- SbCl3 (R3c): PBE+D3 ρ 3.12 g cm⁻³; vs experimental value: SbCl3 (Pnma): density 3.14 g/cm³ (from unit cell)
- InAsTe2 (R-3m): HSE06+D3 ρ 6.89 g cm⁻³
- V2Pd (Fmmm): r2SCAN spectral width of the hyperbolic region 0.00 eV, chroma C* 1, L* 82, a* (CIE 1976 L*a*b*) 1, b* (yellowness/blueness) 1, minimum ħω_p over polarizations 4.60 eV
- InTeI (Pca21): HSE06+D3 calculated energy band gap 2.48 eV
- Na2PdCl5 (C2/m): r2SCAN+rVV10 E_form -1.38 eV per atom
- Rb2RhH7 (Fmm2): r2SCAN E_form -0.31 eV per atom
- fluorite-type SrBr2: r2SCAN, of the electrons alone birefringence 0.000, refraction index 1.770
- wurtzite BP (P63mc): r2SCAN, fully quasi-harmonic αV/3 at 300 K (r2SCAN, full QHA) 3.1 ×10⁻⁶ K⁻¹; vs experimental value: BP (F-43m): linear thermal expansion coefficient 2.9 10⁻⁶/K (293 K)
- calcite-type ScBO3 (R-3c): the Bethe-Salpeter equation (on r2SCAN's bands) Eb^BSE (lowest singlet exciton) 1.040 eV, splitting between the lowest singlet and the lowest bright exciton 0.000 meV, splitting between the lowest singlet and the first non-dark singlet 0.000 meV, total oscillator strength of the first bright excitonic transition 0.63 per nm³, lowest bright exciton oscillator strength for optimally polarised light 1.9 per nm³, energy of the lowest singlet exciton relative to the lowest triplet 55.9 meV
- KTlPb2Te4 (I-42m): r2SCAN net magnetic moment μ 0.00 μ_B/atom
- In3AsSe3 (Cmc21): r2SCAN+rVV10, averaged at 300 K mean hole effective mass mh* 0.49 m_e
- Nb6PtAl (Pm-3): r2SCAN, for the best-conducting or the mean polarisation lowest plasmon energy for the electric field along the most conductive direction or averaged over directions 21.07 eV
- RaCaPb2F8 (P4/mmm): HSE06 calculated energy band gap 5.45 eV
- VCO4 (C2/m): r2SCAN+D4 atomic volume 13.2 Å³ per atom
- orthorhombic NdMnO3: r2SCAN ρ 6.97 g cm⁻³, energy relative to competing phases -56 meV atom⁻¹, electronic DOS g(EF) 0.10 per eV per atom
- Na2Pb2O3 (C2/m): r2SCAN heavier-carrier mean m* 3.04 m_e
- Y2MgCBr4 (P-3m1): rev-vdW-DF2 atomic volume 24.6 Å³ per atom
- K2MoO3(TeO3) (R3m): r2SCAN ρ 4.26 g cm⁻³, energy relative to competing phases 64 meV atom⁻¹, E_coh per atom 4.52 eV per atom
- Y4S5 (I4/m): r2SCAN net magnetic moment μ 0.00 μ_B/atom
- ordered Cs2.5K0.5As (P4/mmm): HSE06 calculated energy band gap 0.88 eV
- BaCdBiF (P4/nmm): r2SCAN E_form -1.94 eV per atom
- K2TlSbS3 (P213): PBEsol E_form -0.77 eV per atom
- Y2BeMoO7 (Cm): HSE06 calculated energy band gap 3.71 eV
- BaGa2Se4 (Cccm): r2SCAN+rVV10 (remark: without LO-TO splitting) highest phonon wavenumber at q = 0 (without LO–TO splitting) 291 1/cm